DFT results

At the LDA level, AlCaSi (Imma) shows a theoretical band gap E_g of 0.00 eV. In experiments on AlCaSi (phase not stated), the band gap is 0 eV (a metal, no gap).
At the HSE level, LaSi4Sr (I-4m2) shows a theoretical band gap E_g of 0.00 eV.
According to GGA-PBEsol, BaPb2F6 (Immm) (at 2.5 GPa) has a theoretical band gap E_g of 4.41 eV.
According to GGA-PBEsol, CrVO4-type aluminium phosphate has a theoretical band gap E_g of 5.06 eV. Experiment gives AlPO4 (phase not stated) an optical gap of 8.1 eV.